First-principles data

The reaction O-SiHCl2* + H2O2 → O-SiCl2(OH)* + H2O (oxidant's insertion; following O-H* + SiHCl3 → O-SiHCl2* + HCl; the grafted Si is bonded to one O of the surface) on low-cristobalite SiO2(101) carrying 4.9 single (Q³) SiOH groups per 100 Å² (1.63 nm² cell) was studied in HSE06-D3(BJ)//r2SCAN+rVV10 with a ωB97M-V cluster correction (remark: not checked against measurements), where its adsorption energy E_ads of the reactant (negative = exothermic) equals -0.69 eV, its ΔE_rxn (separated reactants → separated products) equals -4.98 eV, its energy change on going from infinitely separated reactants to surface-bound products, before any desorb equals -5.11 eV and its energy cost of releasing the product molecule from the surface into the gas phase equals 0.13 eV.